TiN(100) (bare) versus OH-terminated a-SiO2 at 4.1 per nm², initial uptake of tricarbonyl(trimethylenemethane)ruthenium after the inhibitor CF3COOH (100 Pa; a full layer wherever it stays), precursor at 10 Pa by transition-state theory on optB88-vdW//r²SCAN+rVV10 (no better than guessing on published processes) (remark: r2SCAN+rVV10 missed its lab check on sticking probabilities; first steps on ideal surfaces, not a film's selectivity; one patch of a glass that a learned potential made; the reference surface relaxed to a lower form; the slab has a lower form; this approach missed its lab check on selectivity; uptake on TiN(100) may be too low) → log₁₀(r(TiN(100))/r(SiO2)), T = 150 °C -66.0